First-principles data

RbAsS3 (P21)
functional: r²SCAN+rVV10
average volume of rubidium atoms by Bader partitioning: 28.2 Å³
average volume of arsenic atoms by Bader partitioning: 22.9 Å³
average volume of sulfur atoms by Bader partitioning: 28.6 Å³

TaNi$_4$Al$_5$ (P4/mmm, no. 123)
functional: DFT (r2SCAN)
average volume of tantalum atoms by Bader partitioning: 19.7 Å³
average volume of nickel atoms by Bader partitioning: 18.0 Å³
average volume of aluminum atoms by Bader partitioning: 7.0 Å³

VRuRh (P6$_3$/mmc, no. 194)
functional: DFT (r2SCAN)
average volume of vanadium atoms by Bader partitioning: 9.0 Å³
average volume of ruthenium atoms by Bader partitioning: 15.5 Å³
average volume of rhodium atoms by Bader partitioning: 15.9 Å³

C6H11NO2 (P-1)
functional: r²SCAN+rVV10
average volume of carbon atoms by Bader partitioning: 7.5 Å³
average volume of hydrogen atoms by Bader partitioning: 5.3 Å³
average volume of oxygen atoms by Bader partitioning: 16.8 Å³
average volume of nitrogen atoms by Bader partitioning: 12.6 Å³

C6H18CoHgN4S5Sb2 (P-1)
functional: r²SCAN+rVV10
average volume of sulfur atoms by Bader partitioning: 30.3 Å³

GeIr2Se5 (P2/m)
functional: r²SCAN+rVV10
average volume of germanium atoms by Bader partitioning: 15.6 Å³
average volume of iridium atoms by Bader partitioning: 17.6 Å³
average volume of selenium atoms by Bader partitioning: 24.0 Å³

Pd9Al2Bi (P4/mmm)
functional: DFT (r2SCAN)
average volume of palladium atoms by Bader partitioning: 16.8 Å³
average volume of aluminum atoms by Bader partitioning: 7.5 Å³
average volume of bismuth atoms by Bader partitioning: 18.2 Å³

Cs$_2$PaPu$_2$Se$_6$ (C2/m, no. 12)
functional: r²SCAN+rVV10
average volume of cesium atoms by Bader partitioning: 39.2 Å³
average volume of protactinium atoms by Bader partitioning: 21.5 Å³
average volume of plutonium atoms by Bader partitioning: 21.9 Å³
average volume of selenium atoms by Bader partitioning: 38.6 Å³